First-principles data

RbRh2P2 [P4/mmm]
functional: r2SCAN+rVV10
net magnetic moment μ: 0.0 μ_B/atom

Ca₂SrI₆ [No. 149]
functional: r2SCAN+rVV10
net magnetic moment μ: 0.0 μ_B/atom

HgNa [No. 123]
functional: r2SCAN
net magnetic moment μ: 0.0 μ_B/atom

Ba₃HBr₅ [No. 38]
functional: r2SCAN+rVV10
net magnetic moment μ: 0.0 μ_B/atom